Simulation summary

| compound | space group | theory | result |
|---|---|---|---|
| NbVP | Pnma, #62 | r2SCAN | a-axis plasma energy 4.7 eV; plasma frequency along the b axis 4.0 eV; c-axis plasma frequency 3.9 eV |
| Sc3As2 | Pnma | r2SCAN | unscreened plasma frequency 1.8 eV; root mean square electron velocity on the Fermi surface 0.21 ×10⁶ m/s; ω$_{log}$ 20 meV; ħω̄_2 23 meV; EPC constant λ × second moment of the phonon energy ⟨ω²⟩ 130 meV²; phonon energy at 50% of the integrated e-ph coupling strength λ 22 meV |
| ordered Hf$_{0.5}$Zr$_{0.5}$C | P4/mmm, #123 | PBEsol+SOC | unscreened plasma frequency 3.1 eV; root mean square electron velocity on the Fermi surface 0.61 ×10⁶ m/s; spin-summed Fermi-level DOS 0.13 per eV per atom; EPC constant λ 0.16; transport electron-phonon coupling constant 0.19; phonon energy ħω where cumulative λ$_{tr}$(ω) reaches λ$_{tr}$/2 58 meV |
| LaZn2Al2 | I4/mmm | r2SCAN | unscreened plasma frequency 4.8 eV; root mean square electron velocity on the Fermi surface 0.76 ×10⁶ m/s; ω$_{log}$ 16 meV; ħω̄_2 21 meV; EPC constant λ × second moment of the phonon energy ⟨ω²⟩ 120 meV²; phonon energy at 50% of the integrated e-ph coupling strength λ 15 meV |